Simulation summary

| Compound | Case | Method | Remark | Energy of the transition state relative to the neutral passivated site alone and an electron at the conduction edge of Si [eV] | Energy of the final state relative to the neutral passivated site alone and an electron at the conduction edge of Si [eV] |
|---|---|---|---|---|---|
| SiO2 on a Si(001) substrate (model #3) | Si dangling bond (backed by three Si, a model of the Pb1 centre) near the interface, 1.0 Å into the Si from interface 1, total charge -1, reaction: Si-H → bare Si + H in a nearby bond | HISS | one path at one site in one model; the bonds that change differ from those named; the same calculation in HSE06 missed its lab check | 2.66 | 2.39 |